Calculated properties

GGA-PBEsol run on ThHg2 (P63/mmc) finished: elastic constant C33 = 105.0 GPa, elastic constant C44 = 47.21 GPa, Poisson's ratio (Hill average) = 0.316, longitudinal speed of sound in a polycrystal = 3.175 km/s, transverse speed of sound in a polycrystal = 1.647 km/s, elastic Debye temperature = 187.9 K
GFN1-xTB (tight binding) run on 2H-WS2 (P63/mmc) (remark: doubtful: it relaxed to a cell whose proportions differ from the given one's by over 8%) finished: elastic constant C33 = 81.94 GPa, elastic constant C44 = 12.43 GPa, Poisson's ratio (Hill average) = 0.256
GGA-PBE run on Ga2InScO6 (R3, rhombohedral) finished: elastic constant C33 = 267.2 GPa, elastic constant C44 = 68.55 GPa, Poisson's ratio (Hill average) = 0.319, longitudinal speed of sound in a polycrystal = 6.886 km/s, transverse speed of sound in a polycrystal = 3.552 km/s, elastic Debye temperature = 527.2 K
LDA run on Al2GaAs2P (P3m1, trigonal) finished: elastic constant C33 = 157.1 GPa, elastic constant C44 = 40.57 GPa, Poisson's ratio (Hill average) = 0.256, Vickers hardness (empirical estimate) = 6.944 GPa, longitudinal speed of sound in a polycrystal = 5.977 km/s, transverse speed of sound in a polycrystal = 3.424 km/s